Calculated properties

Task: estimate the DFT (PBEsol) result for the (0001) face of alpha-quartz-type CO$_{2}$ (thickness t = 7.7 Å).
Answer: CBM depth below vacuum 3.9 eV

Q: What does DFT (PBE) give for the (010) surface of cotunnite-type CaH2 [Pnma] (3.5 Å film)?
A: The CBM depth below vacuum is 1.8 eV.

Task: estimate the PBE+D3 result for a two-dimensional (2D) nanosheet of Al$_{2}$SeS (remark: doubtful).
Answer: CBM depth below vacuum 3.9 eV

Q: What does DFT (PBEsol) give for a (001) film of CdO (about 12 Å thick, with Mg for the outermost Cd)?
A: The CBM depth below vacuum is 4.4 eV.

Q: What does DFT (PBEsol) give for the (110) face of ScAlN$_{2}$ [P4/mmm] (thickness t = 12.9 Å)?
A: The CBM depth below vacuum is 2.5 eV.

In the lab, CuGaSe2 (I-42d) shows an electron affinity of 4 eV.
Task: estimate the r2SCAN meta-GGA result for the (110) face of chalcopyrite CuGaSe$_{2}$ (thickness t = 17.7 Å).
Answer: CBM depth below vacuum 4.1 eV

Q: What does DFT (PBEsol) give for the (001) surface of open-framework Si (Si24) [Cmcm] (19.0 Å film, hydrogen-capped)?
A: The CBM depth below vacuum is 3.9 eV.

Task: estimate the DFT (PBE) result for a two-dimensional (2D) nanosheet of BiSb$_{3}$Se$_{2}$Te$_{2}$S$_{2}$.
Answer: CBM depth below vacuum 4.5 eV

Task: estimate the DFT (PBEsol) result for the (11-20) face of AlGa$_{2}$As$_{3}$ [P3m1] (thickness t = 8.0 Å).
Answer: CBM depth below vacuum 4.2 eV

Task: estimate the PBE+D3 result for the (11-20) face of Hg$_{2}$AsI [R3m] (thickness t = 4.5 Å).
Answer: CBM depth below vacuum 3.4 eV

When Ga2O3 (C2/m) is measured, the electron affinity is 4 eV.
Q: What does DFT-LDA give for the (0001) face of alpha-Ga$_{2}$O$_{3}$ [R-3c] (thickness t = 9.0 Å)?
A: The CBM depth below vacuum is 4.2 eV.

Task: estimate the DFT (PBE) result for the (11-20) face of CSi$_{3}$ [P3m1] (thickness t = 6.7 Å).
Answer: CBM depth below vacuum 4.4 eV

Experiment gives La2O3 (P-3m1) an electron affinity of 1.9 eV.
Q: What does DFT (PBE) give for the (0001) surface of hexagonal La2O3 [P-3m1] (12.1 Å film)?
A: The CBM depth below vacuum is 1.3 eV.

Task: estimate the DFT (PBEsol) result for the (100) face of TiSnO$_{4}$ [Pmn2$_{1}$] (thickness t = 9.2 Å).
Answer: CBM depth below vacuum 4.9 eV

Task: estimate the optB88-vdW result for the (100) surface of SiGeO4 [Cmmm] (12.3 Å film).
Answer: CBM depth below vacuum 5.9 eV

In experiments on ZnS (phase not stated), the electron affinity is 3.9 eV (300 K).
Q: What does DFT (PBEsol) give for the (10-10) surface of wurtzite ZnS [P63mc] (6.6 Å film)?
A: The CBM depth below vacuum is 3.6 eV.

Task: estimate the PBE+D3(BJ) result for a two-dimensional (2D) nanosheet of MnS$_{2}$ [P-1] (N = 2 layers).
Answer: CBM depth below vacuum 5.1 eV

In the lab, LiNbO3 (R3c) shows an electron affinity of 1.5 eV.
Q: What does DFT-LDA give for the (0001) face of ilmenite-type LiNbO$_{3}$ [R-3] (thickness t = 9.4 Å)?
A: The CBM depth below vacuum is 3.1 eV.

Q: What does DFT-LDA give for a sheet of In4TeSeS2 [Cm] (1 layer) (remark: doubtful)?
A: The CBM depth below vacuum is 4.8 eV.

Q: What does DFT (PBE) give for the (11-20) surface of LiBiO3 [R-3c] (8.1 Å film)?
A: The CBM depth below vacuum is 7.2 eV.

Task: estimate the r2SCAN meta-GGA result for the (001) face of NaSb [P2$_{1}$/c] (thickness t = 16.4 Å).
Answer: CBM depth below vacuum 2.5 eV

Q: What does DFT (PBEsol) give for the (11-20) face of LiNbO3-type LiTaO$_{3}$ (thickness t = 5.1 Å)?
A: The CBM depth below vacuum is 2.4 eV.

Task: estimate the DFT (PBE) result for the (11-20) face of GaAlNAs [P3m1] (thickness t = 5.3 Å).
Answer: CBM depth below vacuum 4.2 eV

Q: What does r2SCAN meta-GGA give for a two-dimensional (2D) nanosheet of Janus PtSSe (N = 2 layers) (remark: doubtful)?
A: The CBM depth below vacuum is 5.5 eV.

Q: What does HSE06@PBE give for the (11-20) face of Ga$_{2}$CS [R3m] (thickness t = 3.5 Å)?
A: The CBM depth below vacuum is 3.6 eV.

Task: estimate the DFT (PBE) result for the (100) face of TiSiO$_{4}$ [Cmmm] (thickness t = 6.2 Å).
Answer: CBM depth below vacuum 4.6 eV

Task: estimate the DFT-LDA result for the (001) face of CaMoO$_{4}$ [I4$_{1}$/a] (thickness t = 13.8 Å).
Answer: CBM depth below vacuum 4.3 eV

Task: estimate the DFT (PBE) result for the (11-20) face of ScZnAlO$_{4}$ [R3m] (thickness t = 4.9 Å).
Answer: CBM depth below vacuum 3.4 eV

Task: estimate the LDA+U result for a two-dimensional (2D) nanosheet of Cu$_{2}$WS$_{2}$Se$_{2}$ [Fmm2] (N = 2 layers) (remark: doubtful).
Answer: CBM depth below vacuum 4.3 eV

Experimentally, ZrO2 (phase not stated) has an electron affinity of 2.07 eV.
Task: estimate the DFT (PBEsol) result for the (100) surface of ZrO2 [P42/nmc] (3.6 Å film).
Answer: CBM depth below vacuum 2.8 eV

In experiments on TiO2 (rutile, P42/mnm), the electron affinity is 3.9 eV (approximate).
Task: estimate the SCAN result for the (001) face of TiO$_{2}$-II (thickness t = 4.9 Å).
Answer: CBM depth below vacuum 4.5 eV

Q: What does DFT (PBEsol) give for the (001) face of NaMgF$_{3}$ [Pnma] (thickness t = 8.0 Å)?
A: The CBM depth below vacuum is 2.2 eV.